{"formula": "aminated monoclinic HfO2(001), with 3.8 bridging NH2 and 3.8 bridging OH per nm², then modified (added HCl: 1.9 per nm²)", "case": "recoil ejection of Cl from the surface, kick along the outward normal to the Cl atom, which has 2 Cl-Hf bonds to the surface and lies 0.96 Å below the highest atom, 1.06 nm² cell at 0 K", "xc": "DFT (r2SCAN)", "mean chlorine-hafnium bond length to the surface before the kick [Å]": 2.70, "q(Cl) of the kicked atom (Bader partitioning, before recoil) [e]": -0.72, "average Bader charge on the bonded Hf neighbours prior to recoil [e]": 2.60}